According to r2SCAN shifted to the HSE06 gap, thallium thorium uranium oxide (Tl₂ThU₃O₁₂) (R3̄m) has a zero-frequency electronic refractive index of 1.98, a high-frequency relative permittivity of 3.91, a refractive index n (λ = 589 nm) of 2.04, a long-wavelength birefringence of 0.012, a Δn at 589 nm of 0.000 and an Abbe number V_d of 22.
At the r2SCAN+rVV10 shifted to the HSE06 gap level, Cs₂SiSe₄ (C2/m) shows a zero-frequency electronic refractive index of 2.13, a high-frequency relative permittivity of 4.54, a refractive index n (λ = 589 nm) of 2.26, a long-wavelength birefringence of 0.334, a Δn at 589 nm of 0.444 and an Abbe number V_d of 11.
At the r2SCAN+U shifted to the HSE06 gap level, MnLi₃TeO₆ (C2) shows a zero-frequency electronic refractive index of 1.86, a high-frequency relative permittivity of 3.44, a refractive index n (λ = 589 nm) of 1.89, a long-wavelength birefringence of 0.178, a Δn at 589 nm of 0.199 and an Abbe number V_d of 32.
At the r2SCAN+rVV10 shifted to the HSE06 gap level, MnB₁₂H₁₂ (C2/m) shows a zero-frequency electronic refractive index of 1.88, a high-frequency relative permittivity of 3.55, a refractive index n (λ = 589 nm) of 1.92, a long-wavelength birefringence of 0.103, a Δn at 589 nm of 0.116 and an Abbe number V_d of 38.